Computed values

cubic C1 Nb1 in Fm-3m, cubic, (110) surface plane, 15.8 Å slab, with a stepped cut in a cell of 4.48 × 6.34 Å, for the Nb atom 0.19 Å below the outermost atom by r2SCAN (remark: may depend on the slab's thickness; r2SCAN probably overstates the clean faces' magnetism) -> Bader charge 1.71 e, shortest Nb-C distance 2.018 Å